DFT results

* amorphous Ga-Zn-O with Ga:Zn = 5:1, Ga atom (bonded to 4 O; 3.06 Å from the defect) at interstitial H (charge -1; as a hydroxyl; nearest metals Zn at 2.4 Å, Ga at 2.4 Å, Ga at 2.9 Å, Ga at 3.1 Å and Ga at 3.6 Å): DFT-r2SCAN (remark: not checked against measurements; a learned potential made the glass; metals trap two of the electrons, and in HSE06 such forms are almost never as stable as charge +1; includes a lasting rearrangement of the glass; without the cell's charged background, about 0.2 eV higher per unit of positive charge; with the core hole its sign may differ) initial-state Ga 1s binding-energy shift (relative to its element's mean in the defect-free film) 0.04 eV, initial-state Ga 1s binding-energy shift (relative to the same atom without the defect) 0.03 eV
* O-site N in amorphous In-Zn mixed oxide ([In]:[Zn] = 2:1), oxygen position formerly bound to indium at 2.11, 2.14 and 2.16 Å and zinc at 2.39 Å, Fermi level at the bottom of the conduction band, relative to half a molecule each of N2 and O2: HSE06 (relaxed in HSE06) (remark: a learned potential made the glass; not checked against measurements, and a related check on crystals missed; one site in one model) formation energy (charge +1) 5.07 eV, formation energy (charge 0) 4.84 eV, formation energy (charge -1) 4.93 eV
* Cu in Fm-3m, Cu-site Au at the (111) ISF: DFT-r2SCAN (remark: this method missed its lab check) change in the fault energy per 1% of sites (estimated for a dilute random solution) -0.3 mJ/m²
* gas-phase ion-pair dissociation e⁻ + VO2Br → VOBr⁺ + O⁻ + e⁻: CCSD(T)//ωB97X-D3(BJ) (remark: not checked against measurements; some of this molecule's thresholds have a large triples correction) thermochemical threshold energy at 0 K 13.00 eV
* gaseous HtBu-amd, name: N,N'-di-tert-butylacetamidine: ωB97M-V without VV10//ωB97X-D3(BJ) dipole moment 2.18 D, mean static electronic polarizability 21.3 Å³
* *MoO(OH) → *MoO + *OH on β-Mo2N(001) (Mo/N-terminated): r2SCAN+rVV10//rev-vdW-DF2 (remark: the same calculation in rev-vdW-DF2 missed its lab check) activation barrier from the adsorbed reactant 1.56 eV
* gas-phase reaction Al(CH3CH(CH2)CH3)2(MeCp) → Al(MeCp) + CH3CH(CH3)CH2CH2CH(CH3)CH3: optB88-vdW//PBE0-D3(BJ) (remark: not checked against measurements) reaction enthalpy at 298 K 30.0 kJ/mol
* (55-1)/(117)[1-10] Σ3 asymmetric tilt GB in CsCl-structured RuAl: RPBE (remark: not checked against measurements) work of separation 3.10 J/m²